rVV10 predicts that CdFe2Ti (space group #123) (remark: doubtful) has a magnetocrystalline anisotropy per volume (positive for an easy axis) of 1.157 MJ/m³, an orbital moment of the most magnetic element of 0.075 μB, a Poisson's ratio (Hill average) of 0.305, a longitudinal speed of sound in a polycrystal of 5.295 km/s, a transverse speed of sound in a polycrystal of 2.804 km/s and an elastic Debye temperature of 383.8 K.

DFT-LDA predicts that CoNi3 (space group I4/mmm) has a magnetocrystalline anisotropy per volume (positive for an easy axis) of 0.459 MJ/m³, an orbital moment of the most magnetic element of 0.071 μB, a Poisson's ratio (Hill average) of 0.290, a longitudinal speed of sound in a polycrystal of 6.633 km/s, a transverse speed of sound in a polycrystal of 3.609 km/s and an elastic Debye temperature of 555.8 K.

DFT-LDA predicts that AgCo (space group #129) has a magnetocrystalline anisotropy per volume (positive for an easy axis) of -1.316 MJ/m³, an orbital moment of the most magnetic element of 0.066 μB, a Poisson's ratio (Hill average) of 0.342, a longitudinal speed of sound in a polycrystal of 4.883 km/s, a transverse speed of sound in a polycrystal of 2.393 km/s and an elastic Debye temperature of 339.3 K.

DFT (PBEsol) gives LiNi2Co (space group #123) a magnetocrystalline anisotropy per volume (positive for an easy axis) of -0.277 MJ/m³, an orbital moment of the most magnetic element of 0.073 μB, a Poisson's ratio (Hill average) of 0.257, a longitudinal speed of sound in a polycrystal of 5.314 km/s, a transverse speed of sound in a polycrystal of 3.040 km/s and an elastic Debye temperature of 453.7 K.